Relaxed structures from a DFT study of CH3C(O)2CHC(CH)O adsorbed on Rh(100)

They can include metastable forms and reference structures, such as a clean host or a free molecule. Learned potentials proposed many of the starting structures, and made any amorphous part.

A slab (C5H5O3Rh80), relaxed in rev-vdW-DF2 with the first 48 atoms held:
93
Lattice="10.7803 0 0 0 10.7803 0 0 0 25" pbc="T T F"
Rh 0 0 6
Rh 2.695 0 6
Rh 5.39 0 6
Rh 8.085 0 6
Rh 0 2.695 6
Rh 2.695 2.695 6
Rh 5.39 2.695 6
Rh 8.085 2.695 6
Rh 0 5.39 6
Rh 2.695 5.39 6
Rh 5.39 5.39 6
Rh 8.085 5.39 6
Rh 0 8.085 6
Rh 2.695 8.085 6
Rh 5.39 8.085 6
Rh 8.085 8.085 6
Rh 1.347 1.347 7.906
Rh 4.043 1.347 7.906
Rh 6.738 1.347 7.906
Rh 9.433 1.347 7.906
Rh 1.347 4.043 7.906
Rh 4.043 4.043 7.906
Rh 6.738 4.043 7.906
Rh 9.433 4.043 7.906
Rh 1.347 6.738 7.906
Rh 4.043 6.738 7.906
Rh 6.738 6.738 7.906
Rh 9.433 6.738 7.906
Rh 1.347 9.433 7.906
Rh 4.043 9.433 7.906
Rh 6.738 9.433 7.906
Rh 9.433 9.433 7.906
Rh 0 0 9.811
Rh 2.695 0 9.811
Rh 5.39 0 9.811
Rh 8.085 0 9.811
Rh 0 2.695 9.811
Rh 2.695 2.695 9.811
Rh 5.39 2.695 9.811
Rh 8.085 2.695 9.811
Rh 0 5.39 9.811
Rh 2.695 5.39 9.811
Rh 5.39 5.39 9.811
Rh 8.085 5.39 9.811
Rh 0 8.085 9.811
Rh 2.695 8.085 9.811
Rh 5.39 8.085 9.811
Rh 8.085 8.085 9.811
Rh 4.045 1.338 11.716
Rh 6.734 1.345 11.715
Rh 9.44 1.353 11.741
Rh 1.35 4.046 11.732
Rh 6.729 4.038 11.719
Rh 9.431 4.028 11.732
Rh 4.027 4.056 11.744
Rh 1.361 6.738 11.729
Rh 4.05 6.743 11.717
Rh 6.743 6.741 11.714
Rh 9.451 6.742 11.743
Rh 4.021 9.414 11.748
Rh 6.734 9.437 11.712
Rh 9.438 9.428 11.739
Rh 1.337 1.356 11.755
Rh 1.339 9.417 11.764
Rh 5.388 0.002 13.55
Rh 8.068 0 13.548
Rh 5.387 2.684 13.543
Rh 8.052 2.689 13.547
Rh 5.413 5.39 13.538
Rh 8.069 5.39 13.534
Rh 5.41 8.089 13.543
Rh 8.065 8.088 13.547
Rh 2.704 0.013 13.556
Rh 2.687 2.692 13.62
Rh 10.744 5.404 13.576
Rh 2.727 8.108 13.618
Rh 10.745 8.086 13.643
Rh 10.767 10.778 13.557
Rh 10.729 2.672 13.657
Rh 2.759 5.346 13.736
C 2.293 3.956 15.133
O 2.419 6.787 15.181
C 0.868 4.185 15.482
C 0.328 5.522 15.642
O 0.399 7.891 15.563
O 0.1 3.132 15.662
C 1.154 6.79 15.93
H 2.992 3.872 15.984
H 10.13 5.557 16.142
C 1.536 6.916 17.403
H 2.101 7.846 17.548
H 2.156 6.062 17.707
H 0.627 6.945 18.018

A slab (C5H5O3Rh80), relaxed in rev-vdW-DF2 with the first 48 atoms held:
93
Lattice="10.7803 0 0 0 10.7803 0 0 0 25" pbc="T T F"
Rh 0 0 6
Rh 2.695 0 6
Rh 5.39 0 6
Rh 8.085 0 6
Rh 0 2.695 6
Rh 2.695 2.695 6
Rh 5.39 2.695 6
Rh 8.085 2.695 6
Rh 0 5.39 6
Rh 2.695 5.39 6
Rh 5.39 5.39 6
Rh 8.085 5.39 6
Rh 0 8.085 6
Rh 2.695 8.085 6
Rh 5.39 8.085 6
Rh 8.085 8.085 6
Rh 1.347 1.347 7.906
Rh 4.043 1.347 7.906
Rh 6.738 1.347 7.906
Rh 9.433 1.347 7.906
Rh 1.347 4.043 7.906
Rh 4.043 4.043 7.906
Rh 6.738 4.043 7.906
Rh 9.433 4.043 7.906
Rh 1.347 6.738 7.906
Rh 4.043 6.738 7.906
Rh 6.738 6.738 7.906
Rh 9.433 6.738 7.906
Rh 1.347 9.433 7.906
Rh 4.043 9.433 7.906
Rh 6.738 9.433 7.906
Rh 9.433 9.433 7.906
Rh 0 0 9.811
Rh 2.695 0 9.811
Rh 5.39 0 9.811
Rh 8.085 0 9.811
Rh 0 2.695 9.811
Rh 2.695 2.695 9.811
Rh 5.39 2.695 9.811
Rh 8.085 2.695 9.811
Rh 0 5.39 9.811
Rh 2.695 5.39 9.811
Rh 5.39 5.39 9.811
Rh 8.085 5.39 9.811
Rh 0 8.085 9.811
Rh 2.695 8.085 9.811
Rh 5.39 8.085 9.811
Rh 8.085 8.085 9.811
Rh 4.038 1.35 11.741
Rh 9.437 1.351 11.723
Rh 1.352 4.041 11.731
Rh 4.028 4.008 11.75
Rh 6.717 4.025 11.73
Rh 9.42 4.056 11.7
Rh 1.345 6.734 11.708
Rh 4.048 6.731 11.711
Rh 6.742 6.738 11.71
Rh 9.429 6.747 11.708
Rh 1.364 9.434 11.726
Rh 6.743 9.436 11.724
Rh 9.465 9.452 11.74
Rh 1.359 1.343 11.76
Rh 6.726 1.335 11.759
Rh 4.053 9.458 11.767
Rh 8.105 2.718 13.539
Rh 2.691 5.418 13.542
Rh 5.392 5.404 13.541
Rh 8.081 5.399 13.541
Rh 10.759 5.417 13.527
Rh 2.69 8.032 13.527
Rh 5.415 8.044 13.537
Rh 8.1 8.074 13.549
Rh 10.778 8.074 13.547
Rh 8.121 10.768 13.535
Rh 10.731 0.011 13.63
Rh 10.701 2.749 13.597
Rh 5.392 2.789 13.634
Rh 2.68 10.665 13.64
Rh 5.521 10.719 13.703
Rh 2.73 2.763 13.81
O 1.391 0.442 15.239
O 5.545 1.452 15.207
C 1.074 2.86 15.181
O 4.069 10.517 15.189
C 1.854 1.681 15.477
C 3.241 1.979 15.764
C 4.357 0.957 15.871
H 1.094 3.715 15.87
H 3.416 2.868 16.381
C 4.714 0.634 17.313
H 5.539 10.691 17.322
H 3.841 0.2 17.821
H 5.027 1.548 17.837

A slab (C5H5O3Rh80), relaxed in rev-vdW-DF2 with the first 48 atoms held:
93
Lattice="10.7803 0 0 0 10.7803 0 0 0 25" pbc="T T F"
Rh 0 0 6
Rh 2.695 0 6
Rh 5.39 0 6
Rh 8.085 0 6
Rh 0 2.695 6
Rh 2.695 2.695 6
Rh 5.39 2.695 6
Rh 8.085 2.695 6
Rh 0 5.39 6
Rh 2.695 5.39 6
Rh 5.39 5.39 6
Rh 8.085 5.39 6
Rh 0 8.085 6
Rh 2.695 8.085 6
Rh 5.39 8.085 6
Rh 8.085 8.085 6
Rh 1.347 1.347 7.906
Rh 4.043 1.347 7.906
Rh 6.738 1.347 7.906
Rh 9.433 1.347 7.906
Rh 1.347 4.043 7.906
Rh 4.043 4.043 7.906
Rh 6.738 4.043 7.906
Rh 9.433 4.043 7.906
Rh 1.347 6.738 7.906
Rh 4.043 6.738 7.906
Rh 6.738 6.738 7.906
Rh 9.433 6.738 7.906
Rh 1.347 9.433 7.906
Rh 4.043 9.433 7.906
Rh 6.738 9.433 7.906
Rh 9.433 9.433 7.906
Rh 0 0 9.811
Rh 2.695 0 9.811
Rh 5.39 0 9.811
Rh 8.085 0 9.811
Rh 0 2.695 9.811
Rh 2.695 2.695 9.811
Rh 5.39 2.695 9.811
Rh 8.085 2.695 9.811
Rh 0 5.39 9.811
Rh 2.695 5.39 9.811
Rh 5.39 5.39 9.811
Rh 8.085 5.39 9.811
Rh 0 8.085 9.811
Rh 2.695 8.085 9.811
Rh 5.39 8.085 9.811
Rh 8.085 8.085 9.811
Rh 4.047 1.34 11.74
Rh 6.737 1.344 11.722
Rh 1.35 1.354 11.733
Rh 9.433 1.352 11.716
Rh 1.356 4.03 11.739
Rh 9.433 4.045 11.716
Rh 6.741 4.053 11.712
Rh 1.358 6.744 11.727
Rh 6.725 6.748 11.743
Rh 9.427 6.733 11.712
Rh 1.361 9.435 11.721
Rh 4.057 9.426 11.733
Rh 6.734 9.409 11.741
Rh 9.432 9.428 11.714
Rh 4.027 4.028 11.757
Rh 4.056 6.744 11.764
Rh 8.123 0.011 13.527
Rh 8.085 2.708 13.54
Rh 10.754 2.699 13.546
Rh 2.672 5.391 13.549
Rh 5.404 5.368 13.547
Rh 10.767 5.392 13.546
Rh 8.107 8.075 13.544
Rh 10.757 8.084 13.536
Rh 10.776 10.777 13.538
Rh 5.372 2.726 13.631
Rh 8.087 5.38 13.551
Rh 2.574 8.087 13.616
Rh 2.696 10.732 13.609
Rh 5.479 0.101 13.665
Rh 2.634 2.723 13.676
Rh 5.424 8.023 13.742
C 5.004 1.428 15.115
O 3.816 8.071 15.228
O 5.516 9.536 15.232
C 3.612 1.045 15.458
O 2.744 2.022 15.634
C 3.233 10.431 15.641
C 4.249 9.296 15.857
H 5.71 1.499 15.961
H 2.298 10.28 16.197
C 4.484 9.008 17.33
H 5.209 8.189 17.426
H 3.541 8.715 17.811
H 4.88 9.905 17.828
